Simulation summary

r2SCAN gives Se replacing F in rhombohedral YOF a distance from the Se atom to its nearest neighbour, Y (charge -1) of 2.58 Å and a displacement of the Se atom from the lattice site (charge -1) of 0.14 Å.